{"compound": "orthorhombic KAg3ZrSe2S2", "space_group": "Cmm2, orthorhombic", "method": "DFT (LDA)", "energy of mixing ΔE_mix (reference states: KAg3ZrSe4 and KAg3ZrS4, both in space group P-43m) [meV per atom]": -14.14, "direction-averaged hole mass mh (harmonic mean) [m₀]": 0.750}